{"formula": "tetragonal ZrV2B2", "sg": "No. 139", "xc": "DFT (r2SCAN)", "magnitude of e²qQ/h at the V site [MHz]": 2.73, "highest nuclear quadrupole resonance frequency of vanadium [MHz]": 0.586, "principal EFG component Vzz at the B site [×10²¹ V/m²]": -0.53, "EFG asymmetry parameter η at the B site": 0.00, "magnitude of e²qQ/h at the B site [MHz]": 0.518, "highest nuclear quadrupole resonance frequency of boron [MHz]": 0.259}